At the r²SCAN on r²SCAN+rVV10 geometries level, an O atom (in C9H21O3Ti; bonded to C and Ti; one of 2 alike) of the adsorbed product of the step O-H* + Ti(OiPr)4 → O-Ti(OiPr)3* + iPrOH on hydroxylated monoclinic ZrO2(001), with 7.5 bridging OH per nm² (coverage 0.93 per nm²) (remark: the product may have lower forms) shows a ground-state Bader charge of O of -1.16 e, a Bader charge on O in the core-hole state, including the charge of the hole of -0.71 e, a core-hole-induced increase in the adsorbate's Bader electron count (overestimates CT) of 0.21 and a full span of initial-state O 1s XPS shifts within the set of like atoms (highest − lowest) of 0.11 eV.

According to harmonic transition-state theory on RPBE//rev-vdW-DF2, the surface reaction CH2CNH_ads → CH2CN_ads + H_ads on RuAl(110), Al/Ru termination has a log10(kf/s⁻¹) at 200 °C of 1.4, a log10(kf/s⁻¹) at 300 °C of 3.5, a log10(kf/s⁻¹) at 400 °C of 5.0, a log10 kb (s⁻¹ per site, unit coverages) at 300 °C of 2.6 and a base-10 logarithm of the reactive sticking coefficient at 300 °C of -1.6.

At the RPBE//r²SCAN+rVV10 level, the etch step (*CH2)SiF3 + HF(g) → *CH3 + SiF4(g) (HF breaking the last Si-C back bond) on α-cristobalite SiO2(101) with 4.9 single silanols per nm² (1.63 nm² cell) (remark: not checked against measurements) shows a reactant adsorption energy (negative if bound) of -0.37 eV, an E_rxn (non-interacting products minus non-interacting reactants) of -1.28 eV, an energy of the adsorbed products relative to the separated reactants of -1.21 eV and an energy required to desorb the volatile reaction product of -0.07 eV.

At the r²SCAN+rVV10 level, a bilayer of GaSe-type GaInSe2 (Se-Ga-In-Se from the bottom) on GaSe-type GaInSe2 (Se-In-Ga-Se from the bottom) with its upper layer shifted 5/12 of the cell's long diagonal from AbbA AccA stacking (sites lettered from the bottom, anions in capitals, AbbA BaaB is at 1/3) (remark: not checked against measurements) shows an energy vs. the AbbA BaaB stacking of 8.85 meV per unit cell and a van der Waals gap (distance between facing atomic planes) of 3.328 Å.

According to DFT-r2SCAN, an O atom (bonded to 1 In and 2 Ga at 1.85 to 2.16 Å) (the higher in coupling of 2 such) in amorphous ternary oxide containing indium and gallium in a mole ratio of 1 to 2 (pristine, quenched model 6) (remark: such values missed their lab check; a learned potential made the glass) has a ¹⁷O NMR quadrupolar coupling parameter C_Q of 4.70 MHz and a quadrupole asymmetry parameter η of 0.70.

At the r²SCAN on HSE06 geometries level, a Sb substitutional on N (SbN) in wurtzite AlN (charge +2, spin 1, about Cs symmetry, nucleus: Al with 4 N at 1.87 to 2.04 Å, 1 Sb at 2.56 Å and 3 Al at 2.57 to 2.58 Å, 2.56 Å from the atom with the most spin) (remark: the isotropic part lacks core polarization) shows a ²⁷Al isotropic hyperfine coupling constant of -17.8 MHz and a ²⁷Al anisotropic hyperfine constant b (A∥ = a + 2b) of 2.58 MHz.

According to r²SCAN-D4//ωB97X-D3(BJ), gas-phase electron-impact dissociative ionization of YCl3(THF) to YCl2(THF)⁺ + Cl, with 2 electrons outgoing (thf: tetrahydrofuran) (remark: not checked against measurements) has a thermodynamic threshold energy at 0 K of 10.88 eV.

At the r²SCAN ΔSCF level, the Ti-O pair (Ti_In–O_i) in cubic In2O3 (charge +1, on the In site with 6 O at 2.13 to 2.23 Å, atom: O with 1 O at 1.47 Å, 1 Ti at 2.02 Å and 2 In at 2.21 to 2.33 Å, bonded to the defect's own O) (remark: such values missed their lab check) shows a ΔBE(O 1s) vs. defect-free bulk of 2.92 eV, an O 1s initial-state CLS vs. defect-free bulk of 2.70 eV and a ΔEB(O 1s) due to final-state effects (vs. the pristine host) of 0.22 eV.